Compound; Symmetry; Case; Method; Remark; Result
CrFe5Ni; #160; -; PBEsol; -; formation energy from the elements 0.09 eV per atom
Nb5Cr4; I4/mmm; -; r2SCAN; -; mean atomic volume 15.0 Å3/atom
A15 W; -; -; r2SCAN; doubtful; mean density of states in a window of roughly ±0.2 eV centred on E_F 0.327 states/eV per atom
SnGe4Se5; #71; +2% axial strain along [001] at fixed cross-section; r2SCAN; -; "mean nearest-neighbor separation 2.796 Å; shortest Se–neighbor distance in the first coordination shell 2.772 Å; largest Se–ligand distance in the first coordination shell 2.999 Å"